Calculated properties

According to optB86b-vdW, bromine substituting for selenium in RbNa₂TaSe₄ (I4̄2m) (1 in 16) (remark: doubtful: the moment doesn't fit the electron count, so bands are partly filled on this k-mesh) has a total magnetization of the cell of 0.749 Bohr magnetons and a highest spin moment of any atom of 0.418 Bohr magnetons.
According to MS1, a two-dimensional crystal of HfTiSnS₆ (R3) (2 layers) has an effective mass of electrons of 0.57 m_0.
At the TPSS level, Cs2HfBr2Cl3I (Fmm2) shows a harmonic mean of the directional hole effective masses of 0.862 m_0.
At the DFT (PBEsol) level, a thin (001)-oriented layer of Y₂O₃ (about 13 Å thick, with Gd for the outermost Y) shows a conduction band minimum below the vacuum level of 1.88 eV.